Computed values

r²SCAN+U gives sodium copper manganese chloride (NaCu2MnCl6) (C2/c, No. 15) a Cu quadrupolar coupling magnitude of 25.5 MHz, a highest NQR transition frequency for Cu of 14.7 MHz, an EFG V_zz (Mn) of -3.10 ×10²¹ V/m², an EFG asymmetry parameter η at the Mn site of 0.23, a Mn quadrupolar coupling magnitude of 24.7 MHz and a highest NQR transition frequency for Mn of 7.34 MHz.
r²SCAN+rVV10 gives C9H10N2OS (P21) a S quadrupolar coupling magnitude of 4.95 MHz and a highest NQR transition frequency for S of 2.54 MHz.